Simulation summary

r²SCAN+rVV10 run on C18H14BrN (space group P1) finished: energy of formation = 0.06 eV per atom
r2SCAN meta-GGA run on Zr2PdZn6 (space group P-3m1, no. 164) finished: permittivity at 633 nm (ε1) = -4.8, permittivity at 633 nm (ε2) = 16